When a two-dimensional crystal of Hf2Sn2Se3STe4 is calculated with PBE, the formation energy per atom is -0.60 eV atom⁻¹.